ScIn2GaO6 (#146)
functional: WC
excess enthalpy over a mechanical mixture of R3 ScIn3O6 and R3 ScGa3O6: 16.66 meV/atom